Simulation summary

adsorption system of TiCl4 on hydroxylated ZrO2(001) (monoclinic phase), 7.5 bridging OH nm^-2, coverage 0.93 per nm², intact by r²SCAN+rVV10 (remark: at best metastable, as a reacted form is lower in r2SCAN+rVV10) -> shortest bond from adsorbate Cl to surface Zr 2.73 Å, shortest bond from adsorbate Ti to surface O 1.87 Å, shortest hydrogen bond (O-H···Cl, from the surface's H to the acceptor) 2.23 Å, largest change in Ti-Cl bond length on adsorption 0.249 Å